{"compound": "lone rhenium atom on a free-standing one-layer 1T-HfSe2 membrane with two Se vacancies, one in each face and as near each other as possible", "system": "landing site, 46 atoms in the sheet supercell", "method": "r²SCAN+rVV10", "E_HOMO vs. vacuum level on the side with the atom [eV]": -5.57, "lowest unoccupied molecular orbital (LUMO) energy with respect to the vacuum on the atom's side of the sheet [eV]": -4.88}
{"compound": "one Zr atom on free-standing monolayer 1T-HfS2 with one S vacancy in the upper face", "system": "where it lands from above, in a periodic sheet of 47 atoms", "method": "r²SCAN+rVV10", "E_HOMO vs. vacuum level on the side with the atom [eV]": -4.91, "lowest unoccupied molecular orbital (LUMO) energy with respect to the vacuum on the atom's side of the sheet [eV]": -4.51}